Computed values

r2SCAN gives GeLa2Ni4P3 in P4mm a main component Vzz of the EFG tensor at Ge of 11.9 ×10²¹ V/m², a quadrupole asymmetry parameter for germanium of 0.00, a magnitude of the Ge quadrupole coupling constant of 56.4 MHz and a highest NQR transition frequency for Ge of 9.41 MHz.

r2SCAN gives GaNb2Rh in Pmmm a main component Vzz of the EFG tensor at Ga of 6.83 ×10²¹ V/m², a quadrupole asymmetry parameter for gallium of 0.82, a magnitude of the Ga quadrupole coupling constant of 28.3 MHz and a highest NQR transition frequency for Ga of 15.6 MHz.

r2SCAN predicts that Cs2MgFe(CN)6 in Fm-3m has a main component Vzz of the EFG tensor at Cs of 0.00 ×10²¹ V/m², a main component Vzz of the EFG tensor at Mg of 0.00 ×10²¹ V/m², a main component Vzz of the EFG tensor at Fe of 0.00 ×10²¹ V/m², a main component Vzz of the EFG tensor at C of -6.28 ×10²¹ V/m², a quadrupole asymmetry parameter for carbon of 0.00 and a main component Vzz of the EFG tensor at N of -6.12 ×10²¹ V/m².

r2SCAN gives Au3Cu4Ni in I4/mmm a main component Vzz of the EFG tensor at Cu of -0.82 ×10²¹ V/m², a quadrupole asymmetry parameter for copper of 0.57, a magnitude of the Cu quadrupole coupling constant of 4.38 MHz and a highest NQR transition frequency for Cu of 2.31 MHz.

r2SCAN+rVV10 predicts that AlBaLaSe4 in P21/m has a main component Vzz of the EFG tensor at Ba of -5.38 ×10²¹ V/m², a quadrupole asymmetry parameter for barium of 0.28, a magnitude of the Ba quadrupole coupling constant of 30.7 MHz, a highest NQR transition frequency for Ba of 15.6 MHz, a main component Vzz of the EFG tensor at La of 9.31 ×10²¹ V/m² and a quadrupole asymmetry parameter for lanthanum of 0.89.

r2SCAN predicts that AuCuPd in Cmcm has a main component Vzz of the EFG tensor at Pd of -2.29 ×10²¹ V/m², a quadrupole asymmetry parameter for palladium of 0.15, a magnitude of the Pd quadrupole coupling constant of 36.6 MHz, a highest NQR transition frequency for Pd of 10.9 MHz, a main component Vzz of the EFG tensor at Cu of 1.42 ×10²¹ V/m² and a quadrupole asymmetry parameter for copper of 0.65.

r2SCAN predicts that La3Pt4Si2 in C2/m has a main component Vzz of the EFG tensor at Si of 2.70 ×10²¹ V/m² and a quadrupole asymmetry parameter for silicon of 0.11.

r2SCAN+U gives CrGdO6V in Cc a main component Vzz of the EFG tensor at Gd of -8.02 ×10²¹ V/m², a quadrupole asymmetry parameter for gadolinium of 0.96, a magnitude of the Gd quadrupole coupling constant of 246 MHz, a highest NQR transition frequency for Gd of 141 MHz, a main component Vzz of the EFG tensor at Cr of -7.57 ×10²¹ V/m² and a quadrupole asymmetry parameter for chromium of 0.13.

r2SCAN gives IrLaSi in P4/nmm a main component Vzz of the EFG tensor at La of -7.84 ×10²¹ V/m², a quadrupole asymmetry parameter for lanthanum of 0.00, a magnitude of the La quadrupole coupling constant of 39.1 MHz, a highest NQR transition frequency for La of 8.37 MHz, a main component Vzz of the EFG tensor at Si of -0.198 ×10²¹ V/m² and a quadrupole asymmetry parameter for silicon of 0.00.

r2SCAN predicts that CaHfO3 in R-3 has a main component Vzz of the EFG tensor at Ca of 0.79 ×10²¹ V/m², a quadrupole asymmetry parameter for calcium of 0.00, a magnitude of the Ca quadrupole coupling constant of 0.779 MHz, a highest NQR transition frequency for Ca of 0.167 MHz, a main component Vzz of the EFG tensor at Hf of 9.84 ×10²¹ V/m² and a quadrupole asymmetry parameter for hafnium of 0.00.

r2SCAN predicts that Se2SiY3 in Immm has a main component Vzz of the EFG tensor at Si of 0.98 ×10²¹ V/m², a quadrupole asymmetry parameter for silicon of 0.37, a main component Vzz of the EFG tensor at Se of -2.22 ×10²¹ V/m² and a quadrupole asymmetry parameter for selenium of 0.23.

r2SCAN predicts that Au2Cu2Sn in P4/mbm has a main component Vzz of the EFG tensor at Cu of 2.83 ×10²¹ V/m², a quadrupole asymmetry parameter for copper of 0.71, a magnitude of the Cu quadrupole coupling constant of 15.1 MHz and a highest NQR transition frequency for Cu of 8.13 MHz.

r2SCAN gives Co5P3Y in Cmcm a main component Vzz of the EFG tensor at Y of -0.92 ×10²¹ V/m² and a quadrupole asymmetry parameter for yttrium of 0.90.

r2SCAN+U+rVV10 predicts that Cl4I2MnRb2 in I4/mmm has a main component Vzz of the EFG tensor at Rb of 1.47 ×10²¹ V/m², a quadrupole asymmetry parameter for rubidium of 0.00, a magnitude of the Rb quadrupole coupling constant of 4.74 MHz, a highest NQR transition frequency for Rb of 2.37 MHz, a main component Vzz of the EFG tensor at Mn of 3.18 ×10²¹ V/m² and a quadrupole asymmetry parameter for manganese of 0.00.

r2SCAN gives Ag7GaIn4 in C2/m a main component Vzz of the EFG tensor at Ga of 10.3 ×10²¹ V/m², a quadrupole asymmetry parameter for gallium of 0.07, a magnitude of the Ga quadrupole coupling constant of 42.8 MHz and a highest NQR transition frequency for Ga of 21.4 MHz.

r2SCAN gives Ba3In2Sn4Zn2 in P-3m1 a main component Vzz of the EFG tensor at Zn of 9.28 ×10²¹ V/m², a quadrupole asymmetry parameter for zinc of 0.00, a magnitude of the Zn quadrupole coupling constant of 27.4 MHz, a highest NQR transition frequency for Zn of 8.21 MHz, a main component Vzz of the EFG tensor at In of 4.56 ×10²¹ V/m² and a quadrupole asymmetry parameter for indium of 0.00.

r2SCAN+rVV10 gives Ac4Bi2N2S in C2/m a main component Vzz of the EFG tensor at Bi of 109 ×10²¹ V/m², a quadrupole asymmetry parameter for bismuth of 0.04, a magnitude of the Bi quadrupole coupling constant of 1115 MHz, a highest NQR transition frequency for Bi of 186 MHz, a main component Vzz of the EFG tensor at N of -1.53 ×10²¹ V/m² and a quadrupole asymmetry parameter for nitrogen of 0.65.

r2SCAN+U gives FeO5PaTl in P-1 a main component Vzz of the EFG tensor at Tl of 18.8 ×10²¹ V/m², a quadrupole asymmetry parameter for thallium of 0.68, a main component Vzz of the EFG tensor at Fe of -3.08 ×10²¹ V/m² and a quadrupole asymmetry parameter for iron of 0.37.

r2SCAN predicts that F8HgNa2Y in P-1 has a main component Vzz of the EFG tensor at Na of 0.45 ×10²¹ V/m², a quadrupole asymmetry parameter for sodium of 0.57, a magnitude of the Na quadrupole coupling constant of 1.13 MHz, a highest NQR transition frequency for Na of 0.592 MHz, a main component Vzz of the EFG tensor at Y of 8.97 ×10²¹ V/m² and a quadrupole asymmetry parameter for yttrium of 0.65.

r2SCAN+rVV10 gives As4Ge2Sn in P-42m a main component Vzz of the EFG tensor at As of -7.37 ×10²¹ V/m², a quadrupole asymmetry parameter for arsenic of 0.52, a magnitude of the As quadrupole coupling constant of 55.4 MHz and a highest NQR transition frequency for As of 28.9 MHz.

r2SCAN predicts that Au2CuSc in Pmmn has a main component Vzz of the EFG tensor at Sc of -0.40 ×10²¹ V/m², a quadrupole asymmetry parameter for scandium of 0.83, a magnitude of the Sc quadrupole coupling constant of 2.14 MHz, a highest NQR transition frequency for Sc of 0.424 MHz, a main component Vzz of the EFG tensor at Cu of 1.59 ×10²¹ V/m² and a quadrupole asymmetry parameter for copper of 0.68.

r2SCAN gives GeNb2 in Pnma a main component Vzz of the EFG tensor at Ge of -4.95 ×10²¹ V/m², a quadrupole asymmetry parameter for germanium of 0.41, a magnitude of the Ge quadrupole coupling constant of 23.5 MHz and a highest NQR transition frequency for Ge of 3.86 MHz.

r2SCAN gives P4Ta in C2/c a main component Vzz of the EFG tensor at Ta of 11.5 ×10²¹ V/m², a quadrupole asymmetry parameter for tantalum of 0.03, a magnitude of the Ta quadrupole coupling constant of 879 MHz and a highest NQR transition frequency for Ta of 188 MHz.

r2SCAN gives Co2GeLaP in I4mm a main component Vzz of the EFG tensor at La of -4.39 ×10²¹ V/m², a quadrupole asymmetry parameter for lanthanum of 0.00, a magnitude of the La quadrupole coupling constant of 21.9 MHz, a highest NQR transition frequency for La of 4.69 MHz, a main component Vzz of the EFG tensor at Co of -2.54 ×10²¹ V/m² and a quadrupole asymmetry parameter for cobalt of 0.46.

r2SCAN gives ZrNi5B2 in Immm a main component Vzz of the EFG tensor at Zr of -4.23 ×10²¹ V/m², a quadrupole asymmetry parameter for zirconium of 0.65, a magnitude of the Zr quadrupole coupling constant of 18.0 MHz, a highest NQR transition frequency for Zr of 5.05 MHz, a main component Vzz of the EFG tensor at B of 0.52 ×10²¹ V/m² and a quadrupole asymmetry parameter for boron of 0.23.

r2SCAN gives Co3Si2Y in Imma a main component Vzz of the EFG tensor at Y of 6.08 ×10²¹ V/m², a quadrupole asymmetry parameter for yttrium of 0.29, a main component Vzz of the EFG tensor at Si of -3.22 ×10²¹ V/m² and a quadrupole asymmetry parameter for silicon of 0.58.

r2SCAN predicts that Cs2HfO12U3 in R-3m has a main component Vzz of the EFG tensor at Cs of 0.45 ×10²¹ V/m², a quadrupole asymmetry parameter for cesium of 0.00, a magnitude of the Cs quadrupole coupling constant of 0.038 MHz, a highest NQR transition frequency for Cs of 0.008 MHz, a main component Vzz of the EFG tensor at U of 10.3 ×10²¹ V/m² and a quadrupole asymmetry parameter for uranium of 0.96.

r2SCAN predicts that As2BaNbRu in I-4m2 has a main component Vzz of the EFG tensor at As of 9.14 ×10²¹ V/m², a quadrupole asymmetry parameter for arsenic of 0.32, a magnitude of the As quadrupole coupling constant of 68.7 MHz and a highest NQR transition frequency for As of 35.0 MHz.

r2SCAN gives Pd6CuGa5 in P2/m a main component Vzz of the EFG tensor at Cu of 0.63 ×10²¹ V/m², a quadrupole asymmetry parameter for copper of 0.85, a magnitude of the Cu quadrupole coupling constant of 3.34 MHz and a highest NQR transition frequency for Cu of 1.86 MHz.

r2SCAN+U predicts that Mo2NiO8Pb in P-3m1 has a main component Vzz of the EFG tensor at Mo of 6.34 ×10²¹ V/m², a quadrupole asymmetry parameter for molybdenum of 0.00, a magnitude of the Mo quadrupole coupling constant of 3.38 MHz and a highest NQR transition frequency for Mo of 1.01 MHz.

r2SCAN+rVV10 gives Rb2NaInSb2 in Ibam a main component Vzz of the EFG tensor at Rb of -2.16 ×10²¹ V/m², a quadrupole asymmetry parameter for rubidium of 0.16, a magnitude of the Rb quadrupole coupling constant of 6.96 MHz, a highest NQR transition frequency for Rb of 3.50 MHz, a main component Vzz of the EFG tensor at Na of 0.61 ×10²¹ V/m² and a quadrupole asymmetry parameter for sodium of 0.25.

r2SCAN+U gives CrFeO3 in R-3 a main component Vzz of the EFG tensor at Fe of 2.36 ×10²¹ V/m², a quadrupole asymmetry parameter for iron of 0.00, a main component Vzz of the EFG tensor at Cr of 0.72 ×10²¹ V/m², a quadrupole asymmetry parameter for chromium of 0.00, a magnitude of the Cr quadrupole coupling constant of 2.60 MHz and a highest NQR transition frequency for Cr of 1.30 MHz.